PBEsol run on interstitial C solute at the asymmetric Σ75 CSL boundary (3 -4 0)/(2 -11 10) (misorientation angle 52.2°) in CsCl-structure RuAl, site ranked 40 of 125 by stability with a machine-learned interatomic potential (1 = most stable), 0.75 solute atoms/nm² (remark: not checked against measurements; the solute changed the boundary's structure) finished: ΔE_seg relative to the lowest-energy bulk site in RuAl (negative values favor segregation) = -0.14 eV